Simulation summary

a-InGaZnO4 (cooled at 3 K/ps) with interstitial O, site with a peroxide configuration at q = 0, O–Ga bonds of 1.93 and 1.94 Å on one O, O–In of 2.25 Å and O–Zn of 2.38 Å on the other by HSE06 (remark: a learned potential made the glass; not checked against measurements, and a related check on crystals missed; the RPA puts such levels lower in energy; one site in one model) => Ec − ε(0/-2) 0.80 eV